Calculated properties

compound	system	theory	remark	result
the reaction SiBr3CH3* → SiBr3* + CH3* on Si-terminated TaSi2(10-12)	-	r2SCAN+rVV10//rev-vdW-DF2	not checked against measurements	reaction energy at infinite separation of the adsorbed species -0.65 eV
SiFI3* ⟶ SiI3* + F* at the Si-terminated (011) facet of IrSi (lattice constants b < a < c)	-	optB88-vdW//rev-vdW-DF2	not checked against measurements	reaction energy at infinite separation of the adsorbed species -1.59 eV
the reaction Ni(acac)2* → Ni(acac)* + acac* on Si-terminated NiSi2(111)	acac: acetylacetonate	r2SCAN+rVV10//rev-vdW-DF2	this method puts whole depositions too far uphill	reaction energy at infinite separation of the adsorbed species -1.32 eV
amorphous Si3N4 with 4.3 NH2 and 4.3 NH per nm²	reaction RuCpEt(CO)2 → Ru(C5H5)Et(CO)* + CO (RuCpEt(CO)2 = dicarbonyl(cyclopentadienyl)(ethyl)ruthenium) at a full inhibitor layer of acetic acid (bound by AcOH + NH2* → C2H3O2* + NH3; 4.3 per nm²), 1.16 nm² cell	rev-vdW-DF2//r2SCAN+rVV10	not checked against measurements; its edge-sharing tetrahedra may be unusually reactive; one patch of a glass that a learned potential made; the slab has a lower form	reaction energy before product desorption, relative to the separated reactants 2.41 eV; ΔE, separated reactants → separated products 2.44 eV
the reaction Rh(CH2CHCH2)* + H* → Rh* + CH3CHCH2* on Rh(211)	-	RPBE//rev-vdW-DF2	this method puts whole depositions too far uphill	reaction energy at infinite separation of the adsorbed species 0.14 eV
amorphous hydrogenated silicon nitride (SiN:H) with 20 atomic percent hydrogen (simulation cell Si44N62H26)	reaction Si-N + H2 → Si-H + H-N of one molecule with one Si-N bond, for one 1.75 Å Si–N bond chosen for its low-energy transition state, attacked Si coordinated by 4 N, leaving N by 3 Si, Si–N–Si angles 116° and 133° to that bond	r2SCAN+rVV10	this method missed its lab check on reaction energies; the glass is a bond-switching model; the attacked bond doesn't fully break	energy change on reaction, starting from the free gas and the gas-free glass (negative when favoured) -0.33 eV
bixbyite In2O3(111) with a bridging hydroxyl coverage of 3.4 OH/nm²	reaction OH* + CF3COOH → O2CCF3* + H2O (surface group's replacement), surface cell area 1.78 nm²	RPBE//r2SCAN+rVV10	not checked against measurements	reaction energy ΔE, separated reactants → separated products, at the most favorable site found -0.44 eV
reaction Mo(CH2CHCH2)Cp(CO)2* → Mo(CH2CHCH2)Cp(CO)* + CO* on Mo(321)	-	RPBE//rev-vdW-DF2	this method puts whole depositions too far uphill	reaction energy at infinite separation of the adsorbed species -1.03 eV
clean stepped Si(001)-2×1 with rebonded SB steps	reaction GeCl2(g) → GeCl2* (addition to dangling bonds; the Ge atom bridges the two sites) at the two atoms of the upper terrace's last dimer (bare Si and bare Si), surface cell area 4.73 nm²	rev-vdW-DF2//r2SCAN+rVV10	not checked against measurements; other bonds change too; the steps were kept buckled, though a level form with spins is lower in some methods	E_rxn (product vs. separated reactants) -1.36 eV
fluorosilicate glass (SiOF) with 7 atomic percent fluorine (model composition Si36F8O68)	reaction Si-F + HF → Si-F + HF of one molecule with one Si-F bond, one representative site, reacting bond 1.58 Å, attacked Si coordinated by F (1.58 Å) and 3 O (1.60, 1.60, 1.61 Å), leaving F by 1 Si	r2SCAN on r2SCAN+rVV10 geometries	the same calculation in r2SCAN+rVV10 missed its lab check on reaction energies; the glass is a bond-switching model; an exchange, so it measures only a rearrangement of the glass	final-state energy relative to the free reactant molecule and pristine glass (by-product in the gas phase, negative if exoergic) 0.00 eV
amorphous SiO2 with 4.1×10¹⁴ OH/cm²	reaction Mo(cht)(CO)3 → Mo(cht)(CO)2* + CO (Mo(cht)(CO)3 = tricarbonyl(cycloheptatriene)molybdenum) at a full inhibitor layer of trimethoxy(propyl)silane (bound by Si(nPr)(OMe)3 + H* → SiC5H13O2* + CH4O; 2.8 per nm²), less one molecule per cell,, 1.45 nm² surface unit cell	ωB97M-V//r2SCAN+rVV10	not checked against measurements; one patch of a glass that a learned potential made; the slab has a lower form	reaction energy before product desorption, relative to the separated reactants 0.03 eV; ΔE, separated reactants → separated products 0.36 eV
OH-terminated a-MoO3 (4.1 OH/nm²) as a model for molybdenum native oxide	reaction MoCl5 → MoCl4* + Cl* at a full inhibitor layer of ethanol (bound by EtOH + OH* → C2H5O* + H2O; 3.4 per nm²), less one molecule per cell,, 1.46 nm² surface unit cell	HSE06-D3(BJ)//r2SCAN+rVV10	not checked against measurements; one patch of a glass that a learned potential made	reaction energy before product desorption, relative to the separated reactants -1.54 eV